CdSe (space group P63mc) (wurtzite structure, in tension along [0001], other stresses relaxed) was studied in HSE06 on r²SCAN geometries (remark: the same calculation in r2SCAN missed its lab check), where its theoretical tensile strength (estimated at the strain of the r2SCAN stress peak) equals 8.07 GPa.
Within DFT (PBEsol), hexagonal Co (space group P63/mmc, No. 194) (in tension along [2-1-10], other stresses relaxed) is found to have a minimum Co–Co distance at maximum stress among atoms that are neighbors in the unstrained crystal of 2.43 Å and a longest Co–Co bond length at peak stress (bonds as defined in the unstrained crystal) of 2.66 Å.
Hf_{C} in cubic diamond (C) (charge +1, spin 1/2, about Cs symmetry, nucleus: C with 4 C at 1.51 to 1.55 Å, 2.19 Å from the atom with the most spin, mean of 2 alike) was studied in r²SCAN on HSE06 geometries, where its Voronoi spin population of the atom equals 0.014 electrons.
Within DFT (r2SCAN), the (Si_{Hf}–W_{Hf}) defect complex in monoclinic HfO2 (net spin 2 μB at charge 0 and 1 μB at charge -1, in a metastable form at charge -1) (remark: the host also self-traps holes; such energies were too low in their lab check) is found to have a photon energy of vertical emission on hole capture at charge -1, if radiative of 3.22 eV.